Simulation summary

- (InxDy1−x)2O3 (x = 0.75) in Ia-3, No. 206, randomly substituted solid solution: HSE06 (remark: 4f levels left out) calculated band gap bowing parameter 0.66 eV
- Pd3SrO4 in Pm-3n, No. 223: HSE06+SOC S (undoped, 300 K) -171 μV K⁻¹, S (undoped, 600 K) -92 μV K⁻¹, S (undoped, 900 K) -52 μV K⁻¹
- Cr (110)/LiTaO3 (11−20) interface: r²SCAN+rVV10 with HSE06 band edges n-SBH 0.81 eV
- Al3Ir2NiZr2Hf in Amm2, No. 38, 193Ir Mössbauer spectrum: r²SCAN ΔE_Q(Ir) 6.69 mm/s, electric field gradient (EFG) V_zz at iridium nuclei 43.3 ×10²¹ V/m², Ir-site field-gradient asymmetry parameter 0.04
- MnNiRhPt in Pmmm: r²SCAN electric field gradient (EFG) V_zz at platinum nuclei 5.90 ×10²¹ V/m², Pt-site field-gradient asymmetry parameter 0.35
- rucklidgeite (PbBi2Te4) in R-3m: r²SCAN+SOC (remark: The undoped crystal's own electrons and holes change the coefficient by 10 μV/K or more up to 10¹⁹ per cm³ at 300 K, up to 10²⁰ at 600 K and up to 10²⁰ at 900 K, and the second set's often at heavier doping and lower temperature too. Those values hang on the gap, and on giving electrons and holes the same relaxation time. r2SCAN usually makes a gap too narrow. HSE06 gives these bands a gap of 0.11 eV) intrinsic Seebeck coefficient along the a axis at 300 K -17 μV K⁻¹
- Pd3Mn2O8 in C2/m, No. 12: r²SCAN antiferromagnetic transition temperature 86 K, molecular-field ordering temperature 135 K, Curie-Weiss temperature θ_CW -172 K, spin-wave bandwidth 14 meV, maximum spin wave speed c_max 7.1 km/s, smallest spin wave velocity 3.9 km/s
- AuCe2Si3 in P-6m2, No. 187, 197Au Mössbauer spectrum: r²SCAN ΔE_Q(Au) 3.42 mm/s, electric field gradient (EFG) V_zz at gold nuclei 32.2 ×10²¹ V/m², Au-site field-gradient asymmetry parameter 0.00
- YbAu3 in Pmmn: r²SCAN width of the hyperbolic frequency range 0.00 eV
- AlPd2Y5 in I4/mcm, No. 140: r²SCAN electron population outside the atomic regions per formula unit 0.10
- IrNiYGe2 in P4/nmm, No. 129, 193Ir Mössbauer spectrum: r²SCAN ΔE_Q(Ir) 1.31 mm/s, electric field gradient (EFG) V_zz at iridium nuclei 8.48 ×10²¹ V/m², Ir-site field-gradient asymmetry parameter 0.00
- MoZnN2 in P6_3mc, No. 186, hole carriers: HSE06+SOC maximum PF/τ at 900 K 16 ×10¹⁰ W/(m K² s)
- Fe4MgP12O36 in P1, No. 1: r²SCAN+U elastic stiffness C46 0.3 GPa
- Ir2ScY in Cmmm, No. 65: r²SCAN electric field gradient (EFG) V_zz at iridium nuclei 7.71 ×10²¹ V/m², Ir-site field-gradient asymmetry parameter 0.38, unsigned quadrupole coupling constant (QCC) of Ir 152 MHz, frequency of the uppermost Ir NQR line 77.8 MHz
- ZnIn2Se2S2 in C2: r²SCAN+rVV10 rms displacement of Zn along the a axis at 298 K 0.115 Å, square root of the b-axis mean-square displacement of Zn at 298 K 0.123 Å, root-mean-square displacement of zinc along the c axis at 298 K 0.117 Å, rms displacement of In along the a axis at 298 K 0.111 Å, square root of the b-axis mean-square displacement of In at 298 K 0.111 Å, root-mean-square displacement of indium along the c axis at 298 K 0.116 Å
- In2(CN2)3 in R-3c, at 300 K: r²SCAN lattice thermal conductivity along [001] 9.5 W/(m K)